Calculated properties

compound  symmetry  case  theory  remark  result
trigonal KTlBiH  P3m1  -  r2SCAN+D3(BJ)  doubtful: so small a gap may close between the k-points  computed E_gap 0.07 eV
tetragonal K5AgO2Po  P4/mmm  -  GGA-PBEsol  -  formation energy -0.97 eV per atom
hexagonal HfTiGe  P-62m  -  PET-MAD-S 1.6 (machine-learned potential)  without LO-TO splitting  highest optical phonon frequency at Γ 301 cm⁻¹
trigonal Y2O  P-3m1  -  GGA-PBEsol  -  elastic Debye temperature θ_D 308.4 K
orthorhombic PtNiAg2Al6  Amm2  -  PET-OMat-S (machine-learned potential)  -  volume 15.4 A^3/atom
trigonal Ni2In3  P-3m1  uniaxial strain ∥ [11-20]: +0.75%  r2SCAN meta-GGA  -  DOS near E_F (about ±0.2 eV) 0.318 states/eV per atom; E_strained − E_unstrained 0.405 meV atom⁻¹; longitudinal stress in uniaxial tension (+) or compression (−) 0.956 GPa
ZnO  -  under biaxial strain of +1.2% in the (10-10) plane  Tersoff (force field)  -  E_strained − E_unstrained 2.324 meV atom⁻¹; avg. in-plane stress (+ = tension) 2.690 GPa
orthorhombic Ru3PtAl4  Pmmm  -  SevenNet-0 (machine-learned potential)  -  formation energy -0.84 eV per atom